DFT results

Within r2SCAN+SOC, SrMgCu₂ in P6₃/mmc is found to have a density of states within about 0.4 eV of the Fermi level of 0.443 states/eV per atom.
The (112̄0) facet of Li₆NCl₃ in P3̄m1 (5.4 Å film) was studied in HSE12, where its computed band gap equals 2.85 eV.
Within PET-MAD-S 1.6 (machine-learned potential), HfV₆Sn₆ in P6/mmm is found to have a bulk modulus of 114 GPa.
Within HSE06, Rb₂ZrBrCl₅ in I4mm is found to have a density of 3.004 g/cm³, a mean distance to the nearest neighbour of 2.755 Å, a lattice constant a of 7.385 Å, a lattice constant c of 10.53 Å, a mean distance from Br to its nearest neighbour of 2.645 Å and a mean distance from Cl to its nearest neighbour of 2.462 Å.
Within r²SCAN, a neutral N vacancy (site 3 of 7) in Sc4Al3N7 in Cm (42-atom cell, from the pure elements) is found to have a formation energy of 4.01 eV.
Within r2SCAN-L, a substitutional S impurity at the N site in Ti₃TaN in Pm3̄m (1 in 8) is found to have a density of states within about 0.4 eV of the Fermi level of 0.652 states/eV per atom.
Within BEEF-vdW, Sn₅S₆ in C2/m is found to have a volume of 28.0 Å³/atom.
Within r²SCAN, Zn2PN3 in Cmc21 (remark: doubtful: it includes the strain energy of another functional's geometry) is found to have a formation energy of -0.52 eV/atom.